DFT results

| formula | symmetry | system | method | remark | result |
|---|---|---|---|---|---|
| wurtzite gallium nitride | - | arsenic on the nitrogen site complexed with arsenic on the nitrogen site, charge +1, spin 1/2, about Cs symmetry, nucleus: Ga with 3 N at 1.92 to 1.93 Å and 1 As at 2.28 Å, 2.28 Å from the atom with the most spin, mean of 2 alike | PBEsol on HSE06 geometries | - | ⁶⁹Ga quadrupole coupling constant 12.3 MHz; net unpaired spin inside the atomic Voronoi polyhedron 0.003 electrons |
| amorphous 1:3:2 indium-gallium-zinc oxide | - | 12 O atoms (those within 4 Å of the defect) at an O vacancy (charge +2; the missing O was bonded to 1 In, 2 Ga and 1 Zn; nearest metals In at 2.0 Å, Ga at 2.3 Å, Zn at 2.4 Å, Ga at 2.4 Å and In at 2.7 Å) | r2SCAN meta-GGA | not checked against measurements; a learned potential made the glass; includes a lasting rearrangement of the glass; without the cell's charged background, about 0.2 eV higher per unit of positive charge | initial-state contribution to the mean oxygen 1s binding-energy shift from the same atoms in the absence of the defect 0.24 eV |
| shorted metal-ferroelectric-metal structure of Pca2_1 Hf$_{0.5}$Zr$_{0.5}$O$_2$(001) with N-terminated WN(0001) as top and bottom electrodes | - | 8-cation-layer film, cation-ordered, WN electrodes (NiAs structure) strained to the film's lattice, monodomain, sharp interfaces, polarization referenced to the cubic fluorite phase | self-consistent HSE06 on r²SCAN+rVV10 geometries | not checked against measurements; the electrode is strained by up to 7.2%; the relaxation didn't fully converge; an electrode reconstructed; a hybrid is unreliable in the metal | out-of-plane E-field in the film (negative if depolarizing) 12.5 MV/cm |
| molybdenum | Im-3m | cleavage fracture on a (100) plane decorated with Al_Mo substitutional defects, 2.52 Al atoms/nm² (1 per 4 primitive surface cells), charge-neutral supercell, cleaved between atomic layers 1.58 Å apart | r²SCAN+rVV10 on r²SCAN geometries | not checked against measurements; r2SCAN probably overstates the clean faces' magnetism | change in work of separation per Al solute atom vs. the undoped crystal, without surface relaxation -1.61 eV; critical stress σ$_c$ for rigid cleavage, estimated at the r²SCAN peak-stress opening 42.3 GPa; relative change in cohesive strength vs. the pure crystal (estimated at the r2SCAN peak-stress separation) -5.2 % |
| CuAu-ordered GaAlAs2 | P-4m2 | Ce on Ga's site, an ordered alloy | r2SCAN meta-GGA | - | unpaired electron number in the q = +1 state 0.0; unpaired electron number in the q = 0 state 1; Ce local moment for q = 0 (PAW sphere) 0.96 μB |
| hydroxyl-covered m-HfO$_2$(-111) with terminal OH at 2.3/nm², bridging OH at 2.3/nm² and H$_2$O at 2.3/nm² | - | surface Hf atom (bonded to 6 O, and to O of the adsorbate; 1.9 Å below the adsorbate-free surface's top heavy atom) beside intact adsorbed RuO4, coverage 0.76 × 10¹⁴ cm⁻² | PBEsol ΔSCF on r²SCAN+rVV10 geometries | its lab check passed, but had no case like this; its calibration, in a metal, may not carry over; a bond of the surface opens; less sure for a transition metal in a compound | Hf 4f7/2 BE (vs. E$_{vac}$ of the adsorbate-free surface, one-point calibration to experiment) 20.58 eV |
| 2H-molybdenum disulfide | - | carbon on the sulfur site complexed with tungsten on the molybdenum site, 2H polytype, at the measured lattice, charge 0, atom: C with 1 W at 2.02 Å, 2 Mo at 2.02 Å and 1 S at 2.55 Å, part of the defect | r2SCAN meta-GGA | - | C Bader charge q (ground state) -0.90 e |
| reaction CH$_2$CH* → C$_2$H$_2$* + H* on Al-terminated D023-ZrAl$_3$(110) | - | - | optB88-vdW//rev-vdW-DF2 | the same calculation in rev-vdW-DF2 missed its lab check | intrinsic activation energy of the surface step, from the adsorbed reactant 0.89 eV |
| interstitial H in amorphous Ga-Zn oxide (Ga:Zn = 2:1) | - | 168-atom sample no. 1 | HISS + transition-state theory with r²SCAN prefactors | a learned potential made the glass; the activation energy is too high, to judge by measurements | base-10 logarithm of the diffusivity prefactor D$_0$ in cm²/s in the +1 charge state, 100–400 °C 0.1 |
| S$_3$SeZn$_4$ | P-43m | titanium interstitial, ordered alloy | r²SCAN with HSE06 band edges | a lower state may be missing; less sure for a partly filled d or f shell; an unsure finite-size correction; a charge may not be stable; the host's gap may be too narrow | (4+/3+) transition level above the valence band 0.30 eV; (4+/3+) transition level below the conduction band 2.73 eV; (3+/2+) triple donor level above the valence band 0.42 eV; (3+/2+) triple donor level below the conduction band 2.61 eV |
| migration of Zn atoms through the bulk copper lattice | - | - | DFT (PBEsol) | the same calculation in r2SCAN missed its lab check | migration energy of the Zn–vacancy pair on Cu sites 0.83 eV |
| unmodified anatase TiO$_2$(101) | - | reaction Ti* + 2 BBr3(g) → [2 B in Ti's place, with 2 Br adsorbed]* + TiBr4(g) at a top Ti atom (originally bonded to 5 O), cell area 1.55 nm² | HSE06-D3(BJ)//r²SCAN+rVV10 | not checked against measurements | reaction energy of the conversion -3.07 eV |